Computed values

Formula	Space group	Theory	Remark	Site magnetic moment (max.) [μ_B]	Volume magnetization μ$_{0M}$ [T]	Magnitude of the spin polarization at the Fermi level [%]	E(lowest non-FM order) − E(FM) [meV per magnetic atom]
trigonal Ni$_{4}$Sr$_{3}$	P31m	r2SCAN+rVV10	the magnetic order is undecided	0.46	0.05	34	1